Formula; Symmetry; Method; Volume [Å3/atom]
Na3Cu3P2Se2S6; P1; r2SCAN; 21
ordered PtSe0.5S0.5; P4_2; r2SCAN; 19
RuSeTe; P2_1/c; r2SCAN; 21
TaNi; P4/nmm; MACE-MPA-0 (machine-learned potential); 15
Y4PdAg2Ga; R-3m; PBEsol; 22
La2Zn4Ge2CN; C2/m; AM05; 17
Na2ThAg2Se4; C2/m; SevenNet-0 (machine-learned potential); 26
Ga2SeS; R3m; r2SCAN+D3(BJ); 23
ordered Zn0.5Hg0.5Te0.25Se0.75; Cm; HISS; 27
Mg2Au4AgAl; R-3m; PBEsol; 17
K2PtI3Br; Amm2; MACE-MPA-0+D3(BJ) (machine-learned potential); 39
RuRh2Pt; I-4m2; r2SCAN+SOC; 14